Computed values

[PET-OMat-S (machine-learned potential)] tetragonal Ni3IrCa2P4 [P-4m2]: GH = 52.58 GPa, aggregate Young's modulus Y (VRH) = 138.7 GPa, C11 = 185.7 GPa, C12 = 85.33 GPa, C13 = 99.48 GPa, C33 = 218.0 GPa
[r2SCAN] tetragonal SnSi5C6 [P-4m2]: GH = 173.6 GPa, aggregate Young's modulus Y (VRH) = 408.0 GPa, C11 = 480.9 GPa, C12 = 20.99 GPa, C13 = 127.7 GPa
[PBEsol] rhombohedral PdSrBr6 [R-3]: GH = 7.84 GPa, aggregate Young's modulus Y (VRH) = 21.43 GPa, C11 = 38.41 GPa, C12 = 19.78 GPa, C13 = 20.77 GPa
[MACE-MPA-0 (machine-learned potential)] tetragonal PtCoLa2C [P4/mmm]: GH = 28.79 GPa, aggregate Young's modulus Y (VRH) = 79.01 GPa, C11 = 166.3 GPa, C12 = 72.33 GPa, C13 = 49.12 GPa, C33 = 261.5 GPa
[r2SCAN] trigonal Rb2Sn2SbBi [P3m1]: GH = 13.22 GPa, aggregate Young's modulus Y (VRH) = 33.16 GPa, C11 = 42.51 GPa, C12 = 16.03 GPa, C13 = 13.44 GPa
[PET-MAD-S 1.6+D3(BJ) (machine-learned potential)] hexagonal In2TeSe [P-6m2], ordering with P-6m2 symmetry, 0% of pairs unlike: GH = 15.27 GPa, aggregate Young's modulus Y (VRH) = 38.59 GPa, C11 = 61.54 GPa, C12 = 20.60 GPa, C13 = 12.88 GPa, C33 = 37.96 GPa
[MACE-MPA-0 (machine-learned potential)] CsTlHg2Sb2 [P-3m1]: GH = 10.74 GPa, aggregate Young's modulus Y (VRH) = 27.38 GPa, C11 = 50.52 GPa, C12 = 24.38 GPa, C13 = 11.96 GPa, C33 = 17.77 GPa
[EAM (force field)] tetragonal Pt7Ta [I4/mmm]: GH = 43.10 GPa, aggregate Young's modulus Y (VRH) = 121.9 GPa, C11 = 261.4 GPa, C12 = 219.0 GPa, C13 = 225.2 GPa, C33 = 282.1 GPa
[PBEsol] orthorhombic AlPd5 [Cmmm]: GH = 59.15 GPa, aggregate Young's modulus Y (VRH) = 161.3 GPa, Poisson's ratio (Voigt–Reuss–Hill average) = 0.363, isotropic aggregate VP = 5.048 km/s, vt (polycrystal) = 2.340 km/s, Debye temperature derived from elastic moduli = 323.1 K
[MACE-MPA-0 (machine-learned potential)] tetragonal Ti2LaKO6 [P4/mmm]: GH = 98.07 GPa, aggregate Young's modulus Y (VRH) = 249.2 GPa, C11 = 307.5 GPa, C12 = 103.9 GPa, C13 = 122.2 GPa, C33 = 320.4 GPa
[SevenNet-l3i5 (machine-learned potential)] hexagonal RuZr6Si2 [P-62m], lattice fixed to that of Zr6RuGa2: GH = 38.11 GPa, aggregate Young's modulus Y (VRH) = 101.4 GPa, C11 = 164.9 GPa, C12 = 83.01 GPa, C13 = 79.49 GPa, C33 = 108.6 GPa
[MACE-MPA-0 (machine-learned potential)] BaCa3Te4 [Cmmm]: GH = 22.28 GPa, aggregate Young's modulus Y (VRH) = 55.11 GPa, Poisson's ratio (Voigt–Reuss–Hill average) = 0.237, isotropic aggregate VP = 3.811 km/s, vt (polycrystal) = 2.238 km/s, Debye temperature derived from elastic moduli = 224.0 K
[EAM (force field)] tetragonal Pd2ZrMg [I4mm]: GH = 27.03 GPa, aggregate Young's modulus Y (VRH) = 74.96 GPa, highest Γ-point phonon frequency of the simulation cell = 308.1 cm⁻¹, Poisson's ratio (Voigt–Reuss–Hill average) = 0.387, isotropic aggregate VP = 4.453 km/s, vt (polycrystal) = 1.915 km/s
[MACE-MPA-0 (machine-learned potential)] rhombohedral Gd4Rb3CsS8 [R-3m], lattice fixed to that of CsRb3Gd4Se8: GH = 19.45 GPa, aggregate Young's modulus Y (VRH) = 46.02 GPa, C11 = 60.27 GPa, C12 = 11.03 GPa, C13 = 6.54 GPa, C33 = 50.27 GPa
[SevenNet-l3i5 (machine-learned potential)] Zr3TaIn2C2 [P3m1]: GH = 53.18 GPa, aggregate Young's modulus Y (VRH) = 139.0 GPa, C11 = 191.8 GPa, C12 = 81.81 GPa, C13 = 83.10 GPa, C33 = 198.6 GPa
[MACE-MPA-0 (machine-learned potential)] hexagonal GaRu3Ge2 [P6/mmm]: GH = 48.83 GPa, aggregate Young's modulus Y (VRH) = 132.3 GPa, C11 = 196.2 GPa, C12 = 124.5 GPa, C13 = 116.2 GPa, C33 = 278.8 GPa
[PET-OMat-S (machine-learned potential)] cubic In8IrCu3 [Pm-3m]: GH = 22.76 GPa, aggregate Young's modulus Y (VRH) = 60.60 GPa, C11 = 94.89 GPa, C12 = 42.28 GPa, C44 = 20.67 GPa, Poisson's ratio (Voigt–Reuss–Hill average) = 0.331
[MACE-MPA-0 (machine-learned potential)] monoclinic HgPbSrO2Cl2 [Cm]: GH = 13.80 GPa, aggregate Young's modulus Y (VRH) = 36.64 GPa, Poisson's ratio (Voigt–Reuss–Hill average) = 0.328, isotropic aggregate VP = 2.962 km/s, vt (polycrystal) = 1.499 km/s, Debye temperature derived from elastic moduli = 175.6 K
[PET-MAD-S 1.6 (machine-learned potential)] Au2AlGaSSe3 [P1]: GH = 15.17 GPa, aggregate Young's modulus Y (VRH) = 38.49 GPa, Poisson's ratio (Voigt–Reuss–Hill average) = 0.269, isotropic aggregate VP = 2.698 km/s, vt (polycrystal) = 1.517 km/s, Debye temperature derived from elastic moduli = 174.4 K
[PET-OMat-S (machine-learned potential)] rhombohedral Al2Zr5Ge3 [R-3m]: GH = 29.04 GPa, aggregate Young's modulus Y (VRH) = 78.72 GPa, C11 = 103.4 GPa, C12 = 77.89 GPa, C13 = 80.81 GPa, C33 = 143.8 GPa
[EAM (force field)] orthorhombic Ni5Co3 [Pmm2]: GH = 71.40 GPa, aggregate Young's modulus Y (VRH) = 187.9 GPa, Poisson's ratio (Voigt–Reuss–Hill average) = 0.316, isotropic aggregate VP = 5.476 km/s, vt (polycrystal) = 2.840 km/s, Debye temperature derived from elastic moduli = 425.2 K
[MACE-MPA-0 (machine-learned potential)] tetragonal Ni9CoIn2 [P4/mmm]: GH = 76.99 GPa, aggregate Young's modulus Y (VRH) = 200.3 GPa, C11 = 242.2 GPa, C12 = 129.4 GPa, C13 = 137.3 GPa, C33 = 218.1 GPa
[MACE-MPA-0 (machine-learned potential)] tetragonal Pd8W [I4/mmm]: GH = 68.29 GPa, aggregate Young's modulus Y (VRH) = 181.9 GPa, C11 = 287.3 GPa, C12 = 96.77 GPa, C13 = 155.6 GPa, C33 = 236.4 GPa
[MACE-MPA-0 (machine-learned potential)] monoclinic NiRuPt2Si4 [Pm]: GH = 80.26 GPa, aggregate Young's modulus Y (VRH) = 211.0 GPa, Poisson's ratio (Voigt–Reuss–Hill average) = 0.314, isotropic aggregate VP = 5.531 km/s, vt (polycrystal) = 2.878 km/s, Debye temperature derived from elastic moduli = 396.1 K